tetragonal Ni2Pt9CuZn3Al (No. 123), (101) surface | DFT-r2SCAN (remark: on the NiPt5ZnAl side of (101), O next to Al and Ni, H to Pt) | DFT-r2SCAN energy of side-by-side H2O dissociation products -0.90 eV